According to r²SCAN+rVV10, RaCm2Si2S8 (Cc) has an electrons per atom (filled shells, Cm 6d) of 1.8, an electrons per atom (filled shells, Cm 5f) of 7.1, a band centre from the valence band top (filled shells, Cm 5f) of -2.48 eV, an electrons per atom (filled shells, Si 3p) of 2.2, an electrons per atom (filled shells, S 3p) of 4.7 and a band centre from the valence band top (filled shells, S 3p) of -2.16 eV. According to r²SCAN+rVV10, C18H10F2N2O4 (P21/c) has an electrons per atom (filled shells, N 2p) of 3.5, a band centre from the valence band top (filled shells, N 2p) of -4.56 eV, an electrons per atom (filled shells, F 2p) of 5.2 and a band centre from the valence band top (filled shells, F 2p) of -6.17 eV. According to r²SCAN, ScPt9Sn2 (P4/mmm) has an electrons per atom (filled shells, Sc 3d) of 1.8, a band centre from the Fermi level (filled shells, Sc 3d) of -3.18 eV, an electrons per atom (filled shells, Pt 5d) of 9.0, a band centre from the Fermi level (filled shells, Pt 5d) of -3.40 eV, an electrons per atom (filled shells, Sn 5s) of 1.4 and a band centre from the Fermi level (filled shells, Sn 5s) of -8.09 eV. According to r²SCAN, LaTiTaIr2 (I-4m2) has an electrons per atom (filled shells, La 5d) of 2.2, a band centre from the Fermi level (filled shells, La 5d) of -2.39 eV, an electrons per atom (filled shells, La 4f) of 0.2, a band centre from the Fermi level (filled shells, La 4f) of -2.10 eV, an electrons per atom (filled shells, Ti 3d) of 2.8 and a band centre from the Fermi level (filled shells, Ti 3d) of -2.29 eV. According to r²SCAN, YRu2Ge2 (I4/mmm) has an electrons per atom (filled shells, Ge 4p) of 2.8 and a band centre from the Fermi level (filled shells, Ge 4p) of -3.56 eV. According to r²SCAN+rVV10, La2CoZnSb (P4/mmm) has an electrons per atom (filled shells, La 5d) of 2.3, a band centre from the Fermi level (filled shells, La 5d) of -2.35 eV, an electrons per atom (filled shells, La 4f) of 0.3, a band centre from the Fermi level (filled shells, La 4f) of -1.35 eV, an electrons per atom (filled shells, Co 3d) of 8.0 and a band centre from the Fermi level (filled shells, Co 3d) of -1.77 eV. At the r²SCAN level, CeCoOs (Imma) shows an electrons per atom (filled shells, Ce 5d) of 2.6, a band centre from the Fermi level (filled shells, Ce 5d) of -2.80 eV, an electrons per atom (filled shells, Ce 4f) of 1.1, a band centre from the Fermi level (filled shells, Ce 4f) of -1.02 eV, an electrons per atom (filled shells, Co 3d) of 7.7 and a band centre from the Fermi level (filled shells, Co 3d) of -2.25 eV. According to r²SCAN, Sc3P2 (Pnma) has an electrons per atom (filled shells, Sc 3d) of 1.9, a band centre from the Fermi level (filled shells, Sc 3d) of -2.14 eV, an electrons per atom (filled shells, P 3p) of 4.1 and a band centre from the Fermi level (filled shells, P 3p) of -3.44 eV. According to r²SCAN, TiTaNi3 (C2/m) has an electrons per atom (filled shells, Ti 3d) of 2.9, a band centre from the Fermi level (filled shells, Ti 3d) of -2.53 eV, an electrons per atom (filled shells, Ta 5d) of 4.2, a band centre from the Fermi level (filled shells, Ta 5d) of -3.05 eV, an electrons per atom (filled shells, Ni 3d) of 8.8 and a band centre from the Fermi level (filled shells, Ni 3d) of -2.55 eV. At the r²SCAN level, PuSF (P4/nmm) shows an electrons per atom (filled shells, Pu 6d) of 1.3, a band centre from the Fermi level (filled shells, Pu 6d) of -4.42 eV, an electrons per atom (filled shells, Pu 5f) of 5.2, a band centre from the Fermi level (filled shells, Pu 5f) of -1.31 eV, an electrons per atom (filled shells, S 3p) of 4.5 and a band centre from the Fermi level (filled shells, S 3p) of -3.22 eV. At the r²SCAN+U level, KNaUF6 (P-3) shows an electrons per atom (filled shells, F 2p) of 5.6 and a band centre from the valence band top (filled shells, F 2p) of -4.30 eV. According to r²SCAN+rVV10, RbPbSb (P63mc) has an electrons per atom (filled shells, Rb 4p) of 6.0, a band centre from the valence band top (filled shells, Rb 4p) of -12.35 eV, an electrons per atom (filled shells, Pb 6s) of 1.8, a band centre from the valence band top (filled shells, Pb 6s) of -8.39 eV, an electrons per atom (filled shells, Pb 6p) of 2.5 and a band centre from the valence band top (filled shells, Pb 6p) of -2.32 eV. According to r²SCAN, TlSc3(BO3)4 (R32) has an electrons per atom (filled shells, B 2p) of 1.0, a band centre from the valence band top (filled shells, B 2p) of -4.31 eV, an electrons per atom (filled shells, O 2p) of 4.9 and a band centre from the valence band top (filled shells, O 2p) of -2.65 eV. According to r²SCAN, LaCoRhAs2 (P4/nmm) has an electrons per atom (filled shells, La 5d) of 2.3, an electrons per atom (filled shells, La 4f) of 0.2, a band centre from the Fermi level (filled shells, La 4f) of -2.02 eV, an electrons per atom (filled shells, Co 3d) of 8.0, a band centre from the Fermi level (filled shells, Co 3d) of -1.72 eV and an electrons per atom (filled shells, Rh 4d) of 8.3. At the r²SCAN+rVV10 level, Ba2As2Se5 (Ima2) shows an electrons per atom (filled shells, Ba 5p) of 6.0, a band centre from the valence band top (filled shells, Ba 5p) of -12.78 eV, an electrons per atom (filled shells, As 4s) of 1.8, a band centre from the valence band top (filled shells, As 4s) of -10.39 eV, an electrons per atom (filled shells, As 4p) of 2.9 and an electrons per atom (filled shells, Se 4p) of 4.8. At the r²SCAN level, HfMoFe (Imma) shows an electrons per atom (filled shells, Hf 5d) of 3.0, a band centre from the Fermi level (filled shells, Hf 5d) of -1.95 eV, an electrons per atom (filled shells, Mo 4d) of 5.4, a band centre from the Fermi level (filled shells, Mo 4d) of -2.34 eV, an electrons per atom (filled shells, Fe 3d) of 6.7 and a band centre from the Fermi level (filled shells, Fe 3d) of -2.57 eV. At the r²SCAN+rVV10 level, C8H9ClO2 (Pnma) shows an electrons per atom (filled shells, C 2p) of 2.7, a band centre from the valence band top (filled shells, C 2p) of -5.44 eV, an electrons per atom (filled shells, H 1s) of 0.6, a band centre from the valence band top (filled shells, H 1s) of -5.77 eV, an electrons per atom (filled shells, O 2p) of 4.1 and a band centre from the valence band top (filled shells, O 2p) of -4.88 eV. According to r²SCAN, Zr4Ti2In3N3 (C2/c) has an electrons per atom (filled shells, Zr 4d) of 2.8, a band centre from the Fermi level (filled shells, Zr 4d) of -2.85 eV, an electrons per atom (filled shells, Ti 3d) of 2.7, a band centre from the Fermi level (filled shells, Ti 3d) of -2.33 eV, an electrons per atom (filled shells, In 5s) of 1.1 and a band centre from the Fermi level (filled shells, In 5s) of -5.82 eV. At the r²SCAN+rVV10 level, Pu2NiSb4 (P-4m2) shows an electrons per atom (filled shells, Pu 6d) of 2.7, an electrons per atom (filled shells, Pu 5f) of 5.3, a band centre from the Fermi level (filled shells, Pu 5f) of -1.15 eV, an electrons per atom (filled shells, Ni 3d) of 8.9, a band centre from the Fermi level (filled shells, Ni 3d) of -1.91 eV and an electrons per atom (filled shells, Sb 5s) of 1.5. According to r²SCAN, Mg3PtAg2 (P4/mmm) has an electrons per atom (filled shells, Pt 5d) of 9.5, a band centre from the Fermi level (filled shells, Pt 5d) of -3.29 eV, an electrons per atom (filled shells, Ag 4d) of 9.9 and a band centre from the Fermi level (filled shells, Ag 4d) of -5.38 eV. At the r²SCAN level, Y4Ni3Ge (Pmm2) shows an electrons per atom (filled shells, Y 4d) of 2.1, a band centre from the Fermi level (filled shells, Y 4d) of -1.98 eV, an electrons per atom (filled shells, Ni 3d) of 8.9, a band centre from the Fermi level (filled shells, Ni 3d) of -1.88 eV, an electrons per atom (filled shells, Ge 4s) of 1.3 and a band centre from the Fermi level (filled shells, Ge 4s) of -8.74 eV. At the r²SCAN level, Mg2Rh9Zn (P4/mmm) shows an electrons per atom (filled shells, Rh 4d) of 8.4, a band centre from the Fermi level (filled shells, Rh 4d) of -2.48 eV, an electrons per atom (filled shells, Zn 3d) of 10 and a band centre from the Fermi level (filled shells, Zn 3d) of -7.11 eV. According to r²SCAN, SrAgAlF6 (P-31c) has an electrons per atom (filled shells, Ag 4d) of 10, a band centre from the valence band top (filled shells, Ag 4d) of -0.62 eV, an electrons per atom (filled shells, Al 3p) of 0.5, a band centre from the valence band top (filled shells, Al 3p) of -5.27 eV, an electrons per atom (filled shells, F 2p) of 5.7 and a band centre from the valence band top (filled shells, F 2p) of -3.99 eV. According to r²SCAN+rVV10, Hg2PBrCl (C2/m) has an electrons per atom (filled shells, Hg 5d) of 9.9, a band centre from the valence band top (filled shells, Hg 5d) of -6.36 eV, an electrons per atom (filled shells, P 3p) of 3.8, a band centre from the valence band top (filled shells, P 3p) of -3.71 eV, an electrons per atom (filled shells, Br 4p) of 5.7 and a band centre from the valence band top (filled shells, Br 4p) of -1.78 eV.